crystal, case, method, remark, result
"Ti(NMe2)4 adsorbed on Ir(111), with a quarter layer of O in fcc hollows (2×2)", associative (non-dissociative) adsorption at 0.98 nm⁻², rev-vdW-DF2, "not checked against measurements; partly dissociated, with a bond stretched by over 18%", adsorbate binding energy Eb (more negative = stronger binding) -2.48 eV
In(NMe2)3 adsorbed on amorphous InGaZnO4 with 6.9 OH per nm², "coverage 0.86 per nm², intact", rev-vdW-DF2//r2SCAN+rVV10, "not checked against measurements; one small patch, and a learned potential made the glass; counts from the monomer, though the vapour can be largely dimers; the surface is metastable, as it has a lower form", adsorbate binding energy Eb (more negative = stronger binding) -2.82 eV
MoH2Cp2 adsorbed on Mo(110) precovered with 11.4 NH per nm², 1.75 nm² cell, rev-vdW-DF2, this method missed its lab check on clean surfaces; it may split as it lands, adsorption energy ΔE_ads (exothermic negative) -0.79 eV
tBuNH2 adsorbed on bare Ru(0001), associative (non-dissociative) adsorption at 0.99 nm⁻², vdW-DF2, the same calculation in r2SCAN+rVV10 missed its lab check, adsorbate binding energy Eb (more negative = stronger binding) -1.05 eV
"HF on (2×1) Si₀.₅Ge₀.₅(100) with the dimer dangling bonds saturated by chlorine, one Cl per dimer atom", associative (non-dissociative) adsorption at 0.82 nm⁻², ωB97M-V//r2SCAN+rVV10, not checked against measurements; one random arrangement of the alloy, adsorbate binding energy Eb (more negative = stronger binding) -0.40 eV
HBr adspecies on the Si termination of tetragonal MoSi₂(112), -, optB88-vdW//rev-vdW-DF2, the same calculation in rev-vdW-DF2 missed its lab check, adsorption energy ΔE_ads (exothermic negative) -0.34 eV
SiH₄ on hydroxylated h-La₂O₃(0001) (10.0 OH/nm²), associative (non-dissociative) adsorption at 0.83 nm⁻², RPBE-D3//r2SCAN+rVV10, "not checked against measurements; one of several forms of this termination; the surface is metastable, as it has a lower form", adsorbate binding energy Eb (more negative = stronger binding) -0.23 eV
AlCl3 adsorbed on bare Ag(111), "coverage 0.87 per nm², intact", vdW-DF2, "the same calculation in r2SCAN+rVV10 missed its lab check; counts from the monomer, though the vapour can be largely dimers", adsorbate binding energy Eb (more negative = stronger binding) -0.63 eV
Y(EtCp)3 adsorbed on bare Cu(111), "coverage 0.67 per nm², intact", r2SCAN+rVV10, this method missed its lab check, adsorbate binding energy Eb (more negative = stronger binding) -1.64 eV
AlCl3 adsorbed on β-Si3N4(0001) with 6.0 NH2 and 6.0 NH per nm², "coverage 0.67 per nm², intact", RPA@PBEsol//r2SCAN+rVV10, "not checked against measurements; counts from the monomer, though the vapour can be largely dimers", adsorbate binding energy Eb (more negative = stronger binding) -2.17 eV
O adatom on clean m-HfO₂(001), 0.95 adsorbates per nm², HSE06-D3//r2SCAN+rVV10, "not checked against measurements; the surface is metastable, as it has a lower form", adsorbate binding energy Eb (more negative = stronger binding) -2.82 eV; binding energy relative to ½ O₂ (negative = more stable than ½ O₂) -0.10 eV
acetic acid adsorbed on α-cristobalite SiO2(101) with 2.4 OSiMe3 and 2.4 OH per nm², "coverage 0.61 per nm², intact", r2SCAN+rVV10, "not checked against measurements; distant slab atoms move, so it may depend on the cell's size; one of several forms of this termination; at best metastable, as a reacted form is lower in r2SCAN+rVV10", adsorbate binding energy Eb (more negative = stronger binding) -0.83 eV
"Co(CO)₃(NO)/hydroxylated α-Al₂O₃(0001), bridging OH density 15.3 nm⁻²", associative (non-dissociative) adsorption at 0.73 nm⁻², RPBE-D3//r2SCAN+rVV10, not checked against measurements, adsorbate binding energy Eb (more negative = stronger binding) -0.52 eV
"BCl₃ on H-terminated Si(111), all top-layer Si dangling bonds capped by H", associative (non-dissociative) adsorption at 0.87 nm⁻², RPA@PBEsol//r2SCAN+rVV10, not checked against measurements, adsorbate binding energy Eb (more negative = stronger binding) -0.21 eV
trifluoroacetylacetone (enol) adsorbed on bare RuAl(110), "coverage 1.00 per nm², intact", vdW-DF2, the same calculation in r2SCAN+rVV10 missed its lab check, adsorbate binding energy Eb (more negative = stronger binding) -0.74 eV
"ZnEt2 adsorbed on TiN(111), with a full layer of NH in the places of the next N", "coverage 0.68 per nm², intact", rev-vdW-DF2, not checked against measurements; an idealized termination, adsorbate binding energy Eb (more negative = stronger binding) -0.50 eV
CH₂CHCCH on the Al-terminated (110) surface of Al₃Ta, -, RPBE//rev-vdW-DF2, the same calculation in rev-vdW-DF2 missed its lab check, adsorption energy ΔE_ads (exothermic negative) -1.17 eV; formation energy referenced to gas-phase CH₄ and H₂ 5.95 eV
"TiCl4 adsorbed on GaAs(100)-(2×2), ending in As-S pairs", "coverage 0.78 per nm², intact", r2SCAN+rVV10, not checked against measurements, adsorbate binding energy Eb (more negative = stronger binding) -0.68 eV
AlMe2(OiPr) adsorbed on bare rutile TiO2(110), "coverage 0.87 per nm², intact", ωB97M-V//r2SCAN+rVV10, "not checked against measurements; depends on the slab's thickness; counts from the monomer, though the vapour can be largely dimers; at best metastable, as a reacted form is lower in r2SCAN+rVV10", adsorbate binding energy Eb (more negative = stronger binding) -2.85 eV
octafluorocyclobutane adsorbed on a free sheet of graphene, associative (non-dissociative) adsorption at 0.77 nm⁻², r2SCAN+rVV10, not checked against measurements, adsorbate binding energy Eb (more negative = stronger binding) -0.35 eV
AlCl₃ on clean α-MoO₃(010), associative (non-dissociative) adsorption at 0.77 nm⁻², HSE06-D3//r2SCAN+rVV10, "not checked against measurements; counts from the monomer, though the vapour can be largely dimers", adsorbate binding energy Eb (more negative = stronger binding) -1.09 eV
SiF₃N(CH₃)₂* on Co/Si-terminated CoSi(100), -, optB88-vdW//rev-vdW-DF2, the same calculation in rev-vdW-DF2 missed its lab check, "adsorption energy ΔE_ads (exothermic negative) -0.99 eV; ΔE_form against gas-phase CH₄, NH₃, SiH₄, HF and H₂ -3.78 eV"
CoCp2 adsorbed on bare rutile SnO2(110), "coverage 0.78 per nm², intact", rev-vdW-DF2//r2SCAN+rVV10, "not checked against measurements; a self-trapped state could be lower; the gap nearly closes, so it's sensitive to the cell and method; depends on the slab's thickness", adsorbate binding energy Eb (more negative = stronger binding) -2.59 eV
iodine adatom on the silicon-terminated NbSi₂(101̄2) surface, -, optB88-vdW//rev-vdW-DF2, the same calculation in rev-vdW-DF2 missed its lab check, adsorption energy ΔE_ads (exothermic negative) -2.77 eV; formation energy referenced to gas-phase HI and H₂ -1.69 eV